crystal  symmetry  system  theory  remark  result
amorphous InGaZnO4 cooled from the melt at 270 K/ps  -  O atom (bonded to 2 Ga and 1 Zn at 1.81 to 1.98 Å), pristine structure from quench run 7  r2SCAN with semicore states  such values missed their lab check; a learned potential made the glass  ¹⁷O quadrupole coupling C_Q (eQV_zz/h) 5.50 MHz
Br atom elimination from OsBr4 upon gas-phase electron capture to leave the OsBr3⁻ anion  -  -  r2SCAN-D4//ωB97X-D3(BJ)  not checked against measurements; a ground state's spin is unsure  thermodynamic threshold (T = 0 K) -0.07 eV
CuTe2  Pa-3  r2SCAN structure  r2SCAN + Boltzmann transport with a constant mean free path  this method missed its lab check; the bands' parts of the mean Hall coefficient nearly cancel, so unequal scattering could change even its sign  apparent Hall density at T = 295 K based on the magnitude of the average RH 5.73 ×10²² cm⁻³; μH(295 K) per nm of mean free path 0.542 cm²/(V s)
methylated amorphous SiO2 (a model of SiOCH), with 2.8 Si-CH3 and 1.4 OH per nm²  -  triisobutylaluminium adsorbed, 1.45 nm² cell, gas at 10 Pa  transition-state theory on rev-vdW-DF2//r2SCAN+rVV10  not checked against measurements; crowded by its periodic images; one patch of a glass that a learned potential made; the slab may have a lower form  log10 of the equilibrium site occupancy (fraction of sites) by the intact molecule at 250 °C, neglecting reactions -5.6
zb-AlN:In with In on 8.33% of cation sites  -  0 GPa, Al44In4N48 quasirandom supercell, single configuration  HSE06 on r2SCAN+rVV10 geometries  not checked against measurements  ΔE_VBM with respect to the wurtzite phase (aligned at anion sites) 0.15 eV; ΔCBM vs. wurtzite, anion alignment -0.44 eV
Cu_Mo defect 1.4 Å below the Mo(100) surface  -  -  rev-vdW-DF2  -  z(Cu) − z(top atoms of clean surface) -1.39 Å; deviation of the copper atom from the regular lattice position 0.11 Å; nearest-neighbor Cu–Mo distance 2.71 Å; q_Bader(Cu) -0.34 e; maximum host-atom displacement 0.32 Å
the aqueous cleavage of the Si-N bond of Si(NH2)3-NHSiH3 (a cluster model of silicon nitride) by HF2⁻  -  3 further explicit waters, etchant at 1 mol/L, associative path  ωB97M-V/SMD//B3LYP-D4  this method missed its lab check; the change with temperature is unreliable; probably overstates the barrier, as another protonated group would leave first; ωB97M-V's Si-N barriers are far below those from measured etch rates  Gibbs free energy barrier at 80 °C (largest rise from the reactants or any preceding minimum) 65.5 kJ/mol; log₁₀(k_TST/s⁻¹) per bond (80 °C, [etchant] = 1 M) 3.2
reaction Ru(EtCp)(dmpd)(g) + 28 H2O(g) → Ru(s) + 14 CO2(g) + 38 H2(g)  -  dmpd: 2,4-dimethylpentadienyl  r2SCAN+rVV10//rev-vdW-DF2  this method missed its lab check, putting depositions too far uphill  reaction energy from total electronic energies 16.76 eV; ΔG_rxn (200 °C, each gas at 1 bar) -1.78 eV; ΔG_rxn (300 °C, each gas at 1 bar) -4.24 eV; ΔG_rxn (400 °C, each gas at 1 bar) -6.81 eV
hexagonal VN  P-6m2  Cu diffusion via vacancies, replacing vanadium, with a vanadium-site vacancy as its partner  PBEsol on r2SCAN geometries  the same calculation in r2SCAN missed its lab check; a structure wasn't relaxed in its final electronic state  activation energy for diffusion with a frozen-in vacancy concentration 2.08 eV
GaN  -  interstitial W atom, μ_tot(q = +6) = 0 μB, μ_tot(q = +5) = 1 μB, q = +5 in a metastable atomic configuration  r²SCAN  the same atoms are lower as another defect; an unsure charge correction; one charge would lose its carrier to a band; such energies were too low in their lab check  vertical transition energy for radiative electron capture, initial charge state +6 1.86 eV; optical ionization energy (vertical) for hole detrapping from charge +6 0.51 eV
bare C54 TiSi2(001) surface  -  reaction Mo(C6H6)2 → C12H11Mo* + H* (by C-H scission), 1.57 nm² periodic slab, gas held at 10 Pa  transition-state theory on optB88-vdW//r2SCAN+rVV10  r2SCAN+rVV10 missed its lab check on sticking probabilities; a lower, reacted state exists; the saddle may be that of another motion; the slab has a lower form  Arrhenius activation energy of the surface reaction starting from the adsorbed state at 250 °C 1.39 eV; log k (base 10, k in s⁻¹) for the surface reaction from the adsorbed state at 250 °C -0.6; log10 of the rate constant of the reverse reaction in s⁻¹ at 250 °C -18.2
P42/nmc-phase ZrO2 whose cation sites are 6.25% Sr and whose O sites are 3.12% vacant, the vacancies compensating the dopant  -  Zr30Sr2O62 SQS supercell, one configuration, matched to the polar phase's (111) plane at 0% biaxial strain, own lowest-energy orientation  r²SCAN  the same calculation in r2SCAN+rVV10 missed its lab check  one third of the trace of the static dielectric tensor at fixed strain 45.9; clamped static out-of-plane κ for a fourfold axis about 55° to the film normal 39.5; smallest principal component of the clamped static dielectric tensor 24.6; intermediate principal clamped static permittivity ε^S 51.5; largest principal static εr at constant strain 61.7
[Hf(C4H4O6)(H2O)6]²⁺ complex in water  -  square antiprismatic, singlet, ligand bound by 1 alcohol O and 1 carboxyl O, protonated at alcohol O and carboxyl O; ligand, in any protonation state: L-tartrate  ωB97M-V/SMD//B3LYP-D4 with no outer waters  -  HOMO level -10.123 eV; LUMO energy (may be a diffuse state) 0.331 eV; continuum solvation energy -1112.1 kJ/mol; dipole moment μ about the centre of mass 29.19 D
gas-phase fragmentation [SnF(OH)3]⁺ → [SnF(OH)2]⁺ + OH  -  -  ωB97M-V//ωB97X-D3(BJ)  not checked against measurements  dissociation energy (T = 0 K) 1.30 eV
the aqueous cleavage of the Si-Ge bond of Si(GeH3)3-GeH3 (a cluster model of SiGe) by HF  -  3 further explicit waters, etchant at 1 mol/L, associative path  ωB97M-V/C-PCM//B3LYP-D4  this method missed its lab check; no saddle was found, so a constrained structure stands in for it  ΔG of TS2 vs. separated reactants (Si–Ge cleavage, 25 °C) 143.8 kJ/mol
Cu substituting for Si at the Σ5 (310)[001] symmetric tilt grain boundary in fluorite NiSi2  -  one solute atom per 0.92 nm²  GGA-PBEsol  not checked against measurements; the fracture surfaces are metastable; the cut leaves faces that lie above the crystal's plain ones  Δ(2γ_int) per solute atom in the Rice-Wang model, solute in the as-cleaved position (negative = embrittling) 1.04 eV
In-Ga-Zn oxide (amorphous, 2:1:1 metal atomic ratio)  -  O atom (neighbours Zn at 1.87 Å (which has 4 O), In at 2.16 Å (6 O), In at 2.25 Å (5 O), In at 2.26 Å (5 O); 2.75 Å from the defect) at an O vacancy (charge +2; the missing O was bonded to 3 In and 1 Zn; nearest metals In at 2.2 Å, In at 2.2 Å, In at 2.4 Å, Zn at 2.9 Å and In at 3.6 Å)  r2SCAN with a full core hole  such values missed their lab check; a learned potential made the glass; includes a lasting rearrangement of the glass  O K-edge NEXAFS onset shift referenced to the same atom without the defect 0.16 eV; shift in the center of gravity of the O K-edge absorption relative to the same atom without the defect 0.26 eV
α-Si3N4  -  B-for-Si substitution, 6c Wyckoff site, 4 N neighbors at an average of 1.73 Å, chemical potentials referenced to the elemental phases (Δμi = 0)  r2SCAN with HSE06 band edges  not checked against measurements  energy of defect formation with the Fermi level at the gap centre 1.12 eV; thermodynamically stable charge state at EF = E_VBM + Eg/2 -1 e
CH2 adsorbed on H-terminated Si(100)-(2×1) with one H per dimer atom  -  coverage 0.85 per nm², reacted: CH3 (with H from the surface, on Si)  rev-vdW-DF2//r2SCAN+rVV10  not checked against measurements; other products may be lower  reactive adsorption energy from the gas (negative if exothermic) -4.94 eV
free-standing ZrO2 slab (parent phase: monoclinic P21/c, orientation: (110), cation layers: 8)  -  H2O uptake: 3 per 39 Å² per face  r2SCAN+rVV10  this method missed its lab check  surface energy γ (mean of both faces, relative to the crystal and free H2O at 0 K) -0.27 J/m2; adsorption energy per H2O relative to the bare film (negative if favorable) -1.589 eV
Ge(100)-(2×1), with one H on each dimer atom  -  gain peak (mostly the antisymmetric C-H stretch of CH3 bonded to N; the higher in wavenumber of 2 such) in the infrared difference spectrum (after less before, reacting groups only, field normal to the surface, 20 cm-1 line width) of the step Ge-H* + Hf(NMe2)4 → Ge-Hf(NMe2)3* + HNMe2, 1.3 nm² cell  r2SCAN+rVV10  the product may have lower forms  harmonic wavenumber 3078 cm-1
an isolated pair of neutral Rb and Tc atoms  -  lowest electronic state found, relative to the separate atoms  scalar-relativistic Hartree-Fock  not checked against measurements  interatomic potential energy U(r) at r = 0.3 Å 9788.7 eV; interatomic potential energy U(r) at r = 0.4 Å 4648.1 eV; interatomic potential energy U(r) at r = 0.45 Å 3331.2 eV; interatomic potential energy U(r) at r = 0.5 Å 2375.0 eV; interatomic potential energy U(r) at r = 0.6 Å 1306.6 eV; interatomic potential energy U(r) at r = 0.7 Å 784.9 eV
the gas-phase reaction GeMe3(OiPr) → GeMe2(OiPr) + Me  -  -  a collision-limit estimate on ωB97M(2)//PBE0-D3(BJ)  not checked against measurements  log10 of the upper limit to the high-pressure-limit rate constant (s⁻¹) at 200 °C -18.9; log10 of the upper limit to the high-pressure-limit rate constant (s⁻¹) at 300 °C -12.3; log10 of the upper limit to the high-pressure-limit rate constant (s⁻¹) at 400 °C -7.8
O atom elimination from TaOF3 upon gas-phase electron capture to leave the TaF3⁻ anion  -  -  B2GP-PLYP-D3(BJ)//ωB97X-D3(BJ)  not checked against measurements  thermodynamic threshold (T = 0 K) 7.35 eV
interstitial O in a non-crystalline In-Ga-Zn mixed oxide (In:Ga:Zn = 1:4:1 by moles of metal)  -  at a site where it rests at charge 0 as a peroxide ion, with O bonded to Ga at 1.91 Å, Zn at 1.94 Å, and O bonded to Ga at 1.86 Å, In at 2.26 Å, Fermi level at the conduction band minimum, against ½O2  r²SCAN  a learned potential made the glass; not checked against measurements, and a related check on crystals missed; a single hole may be bound too weakly; one site in one model  formation energy in charge state -1 0.13 eV
SiH2(OH)-SnH3 + HO2⁻ reaction in aqueous solution (Si–Sn bond oxidation, SiGeSn cluster model)  -  3 additional explicit water molecules, 1 M etchant, stepwise oxidation  ωB97M-V/C-PCM//B3LYP-D4  this method missed its lab check  ΔG of the reactant complex vs. separated reactants (25 °C) -20.1 kJ/mol; relative Gibbs energy of TS1 (Si-O formation, 25 °C, separated reactants taken as zero) 11.3 kJ/mol; G(first intermediate, adduct) − G(separated reactants) at 25 °C -14.8 kJ/mol; ΔG of TS2 vs. separated reactants (Si–Sn cleavage, 25 °C) -6.2 kJ/mol; ΔG of the second intermediate vs. separated reactants (bond broken, new group bound to the center, 25 °C) -62.8 kJ/mol; Gibbs energy of the third transition state relative to the separated reactants (Sn-O forms and O-O breaks, 25 °C) -24.2 kJ/mol
O vacancy capturing one H in amorphous In-Ga-O (In:Ga = 3:1)  -  q = -1, H–Ga = 1.55 Å, nearest O at 2.52 Å from H  r²SCAN  a learned potential made the glass; this method's wavenumbers just missed their lab check  maximum harmonic vibrational wavenumber of H 1919 cm-1; net Bader charge of H -0.44 e
perovskite phase of BaZrO3  -  (001) film at +2% biaxial strain, space group Fmmm, pseudocubic axes a ≤ b  PBEsol on r2SCAN+rVV10 geometries  not checked against measurements  mean Z*aa(O) -2.92 e; bb component of the Born effective charge tensor averaged over O sites -2.90 e; mean Born effective charge Z*cc of O -3.02 e
bare TiN(100)  -  tricarbonyl(1,3-cyclohexadiene)ruthenium adsorbed on a full inhibitor layer of butylphosphonic acid (bound by BuPO3H2 → PC4H10O3* + ½ H2; 5.6 per nm²), less one molecule per cell,, 1.78 nm² cell, gas at 10 Pa  transition-state theory on r2SCAN+rVV10  not checked against measurements; with estimated vibrations  log10 of the equilibrium site occupancy (fraction of sites) by the intact molecule at 250 °C, neglecting reactions -9.3
pristine α-Al2O3(0001)  -  etch step Br2(g) → Br (on 1 Al) + Br (on 1 O) (Br2 breaking its Br-Br bond), 1.37 nm² slab model  transition-state theory on rev-vdW-DF2//r2SCAN+rVV10  not checked against measurements  base-10 logarithm of the reaction rate in s⁻¹ per unoccupied site, starting from the gaseous reactant at 1 Torr and 600 °C 3.8; log10(k/s⁻¹) for barrier crossing from the adsorbed state at 25 °C 5.7; log10(k/s⁻¹) for barrier crossing from the adsorbed state at 250 °C 8.6; log10(k/s⁻¹) for barrier crossing from the adsorbed state at 600 °C 10.1
Pbcn-phase HfO2 with Si substituting 6.25% of the cations  -  0 GPa, Hf30Si2O64 quasirandom supercell, single configuration  r2SCAN+rVV10  -  effective coordination number (ECN) of Si 5.8; mean interatomic distance from Si to its bonded neighbors 1.825 Å; effective coordination number (ECN) of Hf 5.8; mean interatomic distance from Hf to its bonded neighbors 2.079 Å; effective coordination number (ECN) of O 2.8; mean interatomic distance from O to its bonded neighbors 2.050 Å
gas-phase dissociative ionization e⁻ + PH(iPr) → P(iPr)⁺ (rearranged) + H + 2 e⁻  -  -  B2GP-PLYP-D3(BJ)//ωB97X-D3(BJ)  not checked against measurements  thermodynamic threshold (T = 0 K) 11.12 eV